LAK on r2SCAN geometries predicts that an O atom (bonded to 1 In, 1 Ga and 1 Zn at 1.81 to 2.08 Å) in amorphous InGaZnO4 with a low mass density of 5.24 g cm⁻³ (quenched, defect-free, sample ID 1) (remark: such values missed their lab check; a learned potential made the glass) has a quadrupole coupling C_Q of ¹⁷O of -4.37 MHz.